{"compound": "third transition state in the aqueous cleavage of the Sn-O bond of Sn(CH3)(OH)2-OSn(OH)2CH3 (a cluster model of a tin-oxo resist) by HF2⁻ with NH4⁺", "system": "3 further explicit waters, etchant at 1 mol/L, its parts already together, a path on which the metal first binds the new group; at this point: 2 H transfers", "method": "B3LYP-D4/C-PCM", "internuclear distance of the scissile Sn–O bond to the leaving group [Å]": 2.229, "imaginary frequency magnitude [cm^-1]": 192}
{"compound": "second transition state in the aqueous cleavage of the Sn-O bond of Sn(CH3)(OH)2-OSn(OH)2CH3 (a cluster model of a tin-oxo resist) by H2O2 (keeping its O-O bond)", "system": "3 further explicit waters, etchant at 1 mol/L, a path on which the metal first binds the new group; at this point: 2 H transfers", "method": "B3LYP-D4/C-PCM", "internuclear distance of the scissile Sn–O bond to the leaving group [Å]": 2.055, "imaginary frequency magnitude [cm^-1]": 880}
{"compound": "reaction intermediate for Sn–O bond cleavage by F⁻ in Sn(OH)2F-OSn(OH)3 (SnO2 cluster model) in aqueous solution", "system": "3 further explicit waters, etchant at 1 mol/L, a path on which the metal first binds the new group; at this point: with the bond whole and a new group other than water on the metal", "method": "B3LYP-D4/C-PCM", "internuclear distance of the scissile Sn–O bond to the leaving group [Å]": 2.165}
{"compound": "the first intermediate in the aqueous cleavage of the Sn-O bond of Sn(OH)3-OSn(OH)3 (a cluster model of SnO2) by F⁻", "system": "6 further explicit waters, etchant at 1 mol/L, a path on which the metal first binds the new group; at this point: with the bond whole and a new group other than water on the metal", "method": "B3LYP-D4/C-PCM", "internuclear distance of the scissile Sn–O bond to the leaving group [Å]": 2.124, "tin–fluorine distance in the new bond [Å]": 2.050, "angle between the newly bound group and the leaving group at the reaction center [°]": 85}
{"compound": "second intermediate in the aqueous cleavage of the Sn-O bond of Sn(CH3)(OH)2-OSn(OH)2CH3 (a cluster model of a tin-oxo resist) by HF2⁻ with NH4⁺", "system": "3 further explicit waters, etchant at 1 mol/L, its parts already together, a path on which the metal first binds the new group; at this point: with the bond whole and a new group other than water on the metal", "method": "B3LYP-D4/C-PCM", "internuclear distance of the scissile Sn–O bond to the leaving group [Å]": 2.088}
{"compound": "gaseous SnOI2", "system": "name: diiodooxotin", "method": "ωB97X-D3(BJ)", "Sn-O internuclear distance [Å]": 1.811, "center-to-ligand Sn-I separation [Å]": 2.604, "θ(I–Sn–I) [°]": 107, "iodine–tin–oxygen angle [°]": 126}
{"compound": "first-formed intermediate in the aqueous reaction of HF2⁻ with the SnO2 model cluster Sn(OH)3-OSn(OH)3 that breaks the tin–oxygen bond", "system": "3 further explicit waters, etchant at 1 mol/L, a path on which the metal first binds the new group; at this point: with the bond whole and a new group other than water on the metal", "method": "B3LYP-D4/C-PCM", "internuclear distance of the scissile Sn–O bond to the leaving group [Å]": 2.081, "tin–fluorine distance in the new bond [Å]": 2.015, "angle between the newly bound group and the leaving group at the reaction center [°]": 86}
{"compound": "gaseous SnOF2⁻", "system": "doublet, anion of: difluorooxotin", "method": "ωB97X-D3(BJ)", "Sn-O internuclear distance [Å]": 1.915, "center-to-ligand Sn-F separation [Å]": 1.994, "θ(F–Sn–F) [°]": 94, "fluorine–tin–oxygen angle [°]": 110}
{"compound": "intermediate in the aqueous cleavage of the Sn-O bond of Sn(OH)3-OIn(OH)2(H2O) (a cluster model of an oxide of In, Ga, Zn or Sn, such as IGZO or ITO) by F⁻", "system": "3 further explicit waters, etchant at 1 mol/L, a path on which the metal first binds the new group; at this point: with the bond whole and a new group other than water on the metal", "method": "B3LYP-D4/C-PCM", "internuclear distance of the scissile Sn–O bond to the leaving group [Å]": 2.128, "tin–fluorine distance in the new bond [Å]": 2.030, "angle between the newly bound group and the leaving group at the reaction center [°]": 175}